{"formula": "Mo3Co2Cu3", "sg": "P2/m", "xc": "DFT-r2SCAN", "crystal density [g/cc]": 9.61, "atomisation energy per atom [eV/atom]": 4.58, "density of states at the Fermi energy [per eV per atom]": 0.639}
{"formula": "anti-Ruddlesden–Popper Ca4As2O", "sg": "I4/mmm", "xc": "DFT-r2SCAN", "crystal density [g/cc]": 3.42, "energy above the lowest-energy combination of other phases [meV per atom]": -51, "atomisation energy per atom [eV/atom]": 4.37}
{"formula": "NdSiC6", "sg": "P6/mmm", "xc": "r²SCAN+D4", "crystal density [g/cc]": 4.28, "energy above the lowest-energy combination of other phases [meV per atom]": 37, "density of states at the Fermi energy [per eV per atom]": 0.25}
{"formula": "MoSi2O7", "sg": "P4/mnc", "xc": "r²SCAN+U", "crystal density [g/cc]": 2.68, "energy above the lowest-energy combination of other phases [meV per atom]": 46}